r2SCAN+U gives the (011) face of Zn₂Ni₁₁O₁₃ (Immm, no. 71) (top layer half a plane of O, then Ni, O, Ni, O, Ni, O, Zn, O, Ni, O, Ni, O, Ni, O and Ni and, on the other side, top layer half a plane of O, then Zn, O, Ni, O, Ni, O, Ni, O and Ni) an average surface energy of 1.26 J m⁻², an energy of occupied surface states above the valence band maximum of 0.22 eV, an E_CBM − E_SS (lowest unoccupied surface state) of 0.82 eV and an average isotropic surface stress (positive = tensile) of 2.9 N/m.
DFT-r2SCAN gives Siᵢ migration in ordered zinc-blende In₀.₅Ga₀.₅As (q = +2) an energy barrier for migration within the (0 0 1) plane of 0.77 eV and an activation barrier for 3D migration (upper bound) of 1.13 eV.
DFT-r2SCAN gives the (11-20) face of Nd₃CuSnS₇ (P6₃, no. 173) (top layer half a plane of Cu₂Sn₂S₂, then 2 S) an E_surf of 0.89 J m⁻².
DFT-HSE06 predicts that a vacancy–phosphorus defect pair (v_Cd–P_Te) in cadmium(II) telluride (CdTe) (remark: the host may rearrange around P_Te–v_Cd(-1); P_Te–v_Cd can rearrange into a lower defect) has a net spin magnetic moment m_s at defect charge -1 of 0 Bohr magnetons.
DFT-r2SCAN predicts that the (0001) face of MnCo₃Al₂ (P-3m1, no. 164) (top layer half a plane of Co, then Al, Co and Mn) has a work function Φ of 4.30 eV.
r2SCAN with HSE06 band edges predicts that nitrogen at the sulfur position (N_S) in Cu₂GaBS₄ (I-4, no. 82) (remark: further charges may be stable) has a number of unpaired spins in charge state 0 of 1 and a number of unpaired spins in charge state -1 of 0.00.
DFT-r2SCAN predicts that Sr₃CaIrO₆ (R-3c, no. 167) has an energy above the convex hull of 0.0 meV per atom, a cohesive energy of 5.45 eV per atom, a density ρ of 6.25 g/cm³ and a formation enthalpy with spin-orbit coupling of -2.589 eV per atom.
r2SCAN with HSE06 band edges predicts that zirconium at the scandium position (Zr_Sc) in cubic scandium(III) oxide (site 8a at 0 0 0, in the growth that favours it most) has a formation energy at the VBM for charge state +1 of -4.22 eV, a formation energy at the VBM for charge state 0 of 0.69 eV and a formation energy at the VBM for charge state -1 of 5.81 eV.
DFT-r2SCAN gives the (10-1) face of CaLa₅Y₆ (C2/m, no. 12) (top layer CaLa₅Y₆, then CaLa₅Y₆) an isotropic surface stress f (tensile positive) of 0.5 N/m.
r2SCAN with HSE06 band edges predicts that interstitial hydrogen (Hᵢ) in monoclinic Ba₂BiTaO₆ (in the growth that favours it most) (remark: The perfect crystal gains by a distortion that a defect or a carrier set off in another calculation, so it is probably unstable at 0 K, and these numbers are for the undistorted form) has a defect formation energy E^f for a mid-gap Fermi level of 1.41 eV.
r2SCAN with HSE06 band edges gives a native scandium interstitial (Scᵢ) in wolframite-type scandium orthotantalate (in the growth that favours it most) a defect formation energy E^f for a mid-gap Fermi level of -0.05 eV.
DFT-HSE06 gives Al migration by the interstitial mechanism in InP (zinc-blende, charge +1) a ΔE_m for three-dimensional migration of 0.88 eV.
DFT-r2SCAN predicts that the (100) face of TmCr₄Al₈ (I4/mmm, no. 139) (top layer TmAl₄, then Al) has a work function Φ of 4.34 eV.
DFT-HSE06 gives C8H7CdFO6 (P-1) a calculated E_g (monolayer) of 4.99 eV.
r2SCAN with HSE06 band edges predicts that Mg on Si's site in akimotoite (MgSiO3) (R-3) (remark: further charges may be stable) has a number of unpaired spins in charge state -1 of 1 and a number of unpaired spins in charge state -2 of 0.00.
DFT-HSE06 predicts that the (310) face of skutterudite iridium triphosphide (top layer P, then 2 P, 2 P (out of 3 P) and 2 Ir, from the bulk band edges) has an EA of 3.98 eV.